An O atom (bonded to 1 In, 1 Ga and 2 Zn; 3.88 Å from the defect) at interstitial H (charge +1; as a hydroxyl; nearest metals Zn at 2.4 Å, Zn at 2.5 Å, In at 2.7 Å, Ga at 2.7 Å and Zn at 2.8 Å) in a-InGaZnO$_4$ (cooling rate 3 K/ps) was studied in HSE06 on r2SCAN geometries (remark: such values missed their lab check; a learned potential made the glass; includes a lasting rearrangement of the glass), where its oxygen-17 quadrupolar coupling C_Q equals 1.96 MHz.
A substitutional gallium dopant (Ga$_{\mathrm{C}}$) in cubic diamond (carbon) (charge -1, defect conc. 1E20 cm-3, w/o free-carrier scattering) was studied in r2SCAN + T-matrix and Boltzmann transport (remark: this method missed its lab check on dopants that give free carriers), where its relative reduction in κ$_{ph}$ (300 K) equals 76 % and its defect-induced thermal resistivity at room temperature equals 1.3 m K/kW.
Within ωB97X-D3(BJ), the product complex of the vapor-phase ligand redistribution IrCl(CO)$_3$ + BH$_3$ → IrH(CO)$_3$ + BH$_2$Cl (spin-zero state) is found to have a r_B–Cl (bond formed during the reaction) of 1.82 Å and a Mayer bond index of the B-Cl bond that the reaction creates of 1.12.
a 5-layer stack of BN in Ab Ca Ab Ca Ab stacking (sites labeled bottom to top, uppercase for anions and lowercase for cations) was studied in r2SCAN+rVV10, where its interlayer gap d between layers 1 and 2 from the bottom, measured between facing atomic planes equals 3.275 Å, its interlayer gap d between layers 2 and 3 from the bottom, measured between facing atomic planes equals 3.261 Å, its interlayer gap d between layers 3 and 4 from the bottom, measured between facing atomic planes equals 3.261 Å and its interlayer gap d between layers 4 and 5 from the bottom, measured between facing atomic planes equals 3.275 Å.